Computed values

1. A15 Mo₃Pt: SCAN+rVV10 average DOS within approximately ±0.4 eV of the Fermi level 0.979 states/eV per atom
2. ScZr₄Cu(110) slab in P4/mmm, 8.9 Å thick: hybrid DFT (HSE06) electron work function 3.5 eV
3. Sc₄AsSb₂Bi in P2/m, point defect V_Sb× (site 2 of 2), 32-atom host supercell: TM average DOS within approximately ±0.4 eV of the Fermi level 0.290 states/eV per atom
4. β-MoSi2 in P6222: Hartree-Fock calculated largest E_g near the Fermi energy 5.434 eV, calculated HOMO-LUMO energy gap ΔE_HL 5.434 eV